Simulation summary

Formula; Space group; Case; Functional; Remark; Result; observed
BiGaS3; P21/m, No. 11; keeping the BiInS3 lattice; DFT (PBE); -; calculated band gap E_g 0.89 eV; -
AlB2-type chromium diboride; P6/mmm, No. 191; -; BLYP; not the ground state; calculated band gap E_g 0.00 eV; band gap = 0 eV (a metal, no gap)
silver(I) nitrite; Imm2, No. 44; uniaxial ε_[100] = +2.4%, ε_⊥ = 0; PET-MAD-S 1.6+D3(BJ) (machine-learned potential); without LO-TO splitting; highest phonon wavenumber at q = 0 (without LO–TO splitting) 1291 cm-1; -
SrPbZr2O6; Pmm2, No. 25; -; r2SCAN meta-GGA; doubtful; electron effective mass 1.19 m0; -
HfZrTi2O8; P2, No. 3; -; WC; doubtful: it includes the strain energy of another functional's geometry; E_form -3.32 eV atom⁻¹; -
AlInB2Sb4; P222, No. 16; -; WC; -; DOS near E_F (about ±0.2 eV) 0.384 states/eV per atom; -
HfTiS4; P-4m2, No. 115; 8 GPa; DFT (PBE); -; relative volume change -7.210 %; -
Pd2BiSb; P-6m2, No. 187; -; vdW-DF-cx; -; atomic volume 21.3 A^3/atom; -